Q: What does PET-MAD-S 1.6 (machine-learned potential) give for rhombohedral YKS2(11-20) [R-3m] (4.1 Å thick)?
A: The surface energy is 0.6 J/m2.

Q: What does GGA-PBEsol give for tetragonal ordered Zr0.2Ti0.8N(001) [I4/m] (6.5 Å thick)?
A: The surface energy is 1.4 J/m2.

Task: estimate the PET-OMat-S+D3(BJ) (machine-learned potential) result for trigonal Al2GaN3(11-20) [P3m1] (7.8 Å thick).
Answer: surface energy 2.5 J/m2

Q: What does DFT-LDA give for tetragonal ordered MgSn0.5Si0.5N2(100) [I-4] (7.1 Å thick) (remark: doubtful: it includes the strain energy of another functional's geometry)?
A: The surface energy is 3.2 J/m2.

Task: estimate the GGA-PBE result for the (10-10) surface of CuH [P63mc] (7.3 Å film) (remark: doubtful: it includes the strain energy of another functional's geometry).
Answer: surface energy 0.6 J/m2

Task: estimate the MACE-MPA-0 (machine-learned potential) result for monoclinic aluminum tantalate(001) [C2/m] (6.1 Å thick).
Answer: surface energy 0.7 J/m2

Q: What does SevenNet-l3i5 (machine-learned potential) give for orthorhombic ordered Ge0.5Si0.5O2(110) [C222_1] (15.2 Å thick)?
A: The surface energy is 0.9 J/m2.

Q: What does rSCAN give for hexagonal aluminum diboride(11-20) [P6/mmm] (6.0 Å thick) (remark: doubtful: it includes the strain energy of another functional's geometry)?
A: The surface energy is 2.2 J/m2.

In experiments on Au (Fm-3m), the mean surface energy is 1.41 J/m² (at melting point, in vacuum, zero creep).
Q: What does RPBE give for the (100) surface of Au [I4/mmm] (8.5 Å film) (remark: doubtful: it includes the strain energy of another functional's geometry)?
A: The surface energy is 0.6 J/m2.

Task: estimate the DFT-LDA result for rhombohedral Al2Ga2PdGe(11-20) [R3m] (8.6 Å thick) (remark: doubtful: it includes the strain energy of another functional's geometry).
Answer: surface energy 1.0 J/m2

When ZrO2 (tetragonal, P42/nmc) is measured, the mean surface energy is 0.9 J/m² (nanostructure, surface enthalpy, nanocrystalline samples, area from XRD crystallite size, oxide melt solution calorimetry).
Q: What does GGA-PBEsol give for tetragonal zirconia(100) (3.6 Å thick) (remark: doubtful: it includes the strain energy of another functional's geometry)?
A: The surface energy is 0.9 J/m2.

Task: estimate the PET-OMat-S (machine-learned potential) result for the (100) surface of In3As2Sb [I-4m2] (8.8 Å film).
Answer: surface energy 0.4 J/m2